the Ru-Co-Au compound Ru4Co3Au2 [#42] was studied in HSEsol (remark: not the ground state; doubtful: it relaxed to a cell whose proportions differ from the given one's by over 8%), where its calculated bandgap equals 0.0 eV.